Computed values

formula	symmetry	case	method	remark	result	measured
K2RhO2F	P-3m1	-	PET-OMat-S (machine-learned potential)	without LO-TO splitting	highest zone-center phonon 487 cm-1	-
Cd2Sn2PAs3	C2	-	SOGGA	without LO-TO splitting	highest zone-center phonon 319 cm-1	-
Mo2Ti3Mn	R-3m	at the lattice parameters of Ta2Ti3Mn	PBEsol	-	density of states within about 0.2 eV of the Fermi level 1.052 states/eV per atom	-
MnP-type PdGe	Pnma	-	r2SCAN	-	formation energy -0.42 eV/atom	-
K3In2GaO6	C2/m	-	SevenNet-l3i5 (machine-learned potential)	-	volume 14.3 Å³/atom	-
SrZnO2	P3121	-	rigid-ion Morse (force field)	-	shear modulus (Hill average) 25.77 GPa; Young's modulus (Hill average) 70.33 GPa; elastic constant C11 131.8 GPa; elastic constant C12 82.43 GPa; elastic constant C13 64.49 GPa; elastic constant C33 104.6 GPa	-
Cs3Rb3H3Br2Cl	Cm	-	r2SCAN	-	mean electronic relative permittivity 2.547; long-wavelength refractive index (mean over directions) 1.596	-
InGa5P5Sb	P3m1	-	sX-LDA	-	calculated band gap 0.25 eV	-
ScHf2NbO8	I-4	-	r2SCAN	-	formation energy -3.54 eV/atom	-
HfMoGe	Pnma	-	r2SCAN+D3(BJ)	-	density of states within about 0.4 eV of the Fermi level 0.411 states/eV per atom	-
Zr2PdAl2	P4/mbm	-	r2SCAN	-	volume 18.4 Å³/atom	-
Si2Al3	R-3m	-	r2SCAN	-	density of states within about 0.2 eV of the Fermi level 0.360 states/eV per atom; Drude plasma energy (mean over directions) 12.07 eV; Drude plasma energy (in the basal plane) 12.36 eV; Drude plasma energy (along c) 11.48 eV; resistivity times mean free path, ρλ (mean over directions) 5.325 10⁻¹⁶ Ω m²; resistivity times mean free path, ρλ (in the basal plane) 5.094 10⁻¹⁶ Ω m²	-
InBPSb	R3m	-	MACE-MPA-0+D3(BJ) (machine-learned potential)	-	volume 21.6 Å³/atom	-
Hf6Nb2VIn3	Cmmm	-	PBEsol	-	density of states within about 0.4 eV of the Fermi level 0.969 states/eV per atom; spin polarisation near the Fermi level -10.55 %; shear modulus (Hill average) 48.02 GPa; Young's modulus (Hill average) 126.6 GPa; Poisson's ratio (Hill average) 0.319; longitudinal speed of sound in a polycrystal 3.967 km/s	-
SrHfF6	R-3m	-	r2SCAN	-	lowest optical phonon at the zone centre (negative if imaginary) -68.71 cm⁻¹; mean electronic relative permittivity 2.297; long-wavelength refractive index (mean over directions) 1.516; birefringence (extraordinary less ordinary index) 0.027	-
ordered Ba0.5Ca0.5S	R-3m	ε_biax = -0.8% in the (0001) plane	PBEsol	-	volume 26.6 Å³/atom	-
CuIr3	Cmmm	-	PET-MAD-S 1.6 (machine-learned potential)	-	volume 13.7 Å³/atom	-
CdAlSbO	Cm	-	MACE-MPA-0 (machine-learned potential)	-	volume 23.0 Å³/atom	-
ordered Zn0.2Hg0.8Se	I-4m2	-	PBEsol	without LO-TO splitting	highest zone-center phonon 196 cm-1	-
Ca2O2Cl3	C2/m	-3% uniaxial strain along [100], other dimensions held	r2SCAN	doubtful: two programs disagree under PBEsol	shortest distance from O to its first shell of neighbours 1.343 Å; longest distance from O to its first shell of neighbours 1.343 Å	-
In2Ga5N4As3	Cm	-	PBEsol	without LO-TO splitting	highest zone-center phonon 600 cm-1	-
VPd	P4/nmm	at the lattice parameters of TaPd	r2SCAN	-	mean distance to the nearest neighbour 2.680 Å; mean distance from the V site to its 14 nearest neighbours 2.936 Å	-
SrZn3Al	I4mm	-	PET-OMat-S (machine-learned potential)	-	elastic constant C44 20.01 GPa; Poisson's ratio (Hill average) 0.336; longitudinal speed of sound in a polycrystal 3.686 km/s; transverse speed of sound in a polycrystal 1.833 km/s; elastic Debye temperature 221.4 K	-
tetragonal SrWO4	-	-0.75% uniaxial strain parallel to [110]	r2SCAN	-	lowest optical phonon at the zone centre (negative if imaginary) 74.01 cm⁻¹; mean electronic relative permittivity 3.350; long-wavelength refractive index (mean over directions) 1.830	unstrained SrWO4 (scheelite, I41/a): refractive index = 1.8947 (single crystal, at 589.3 nm, in the basal plane, minimum deviation prism)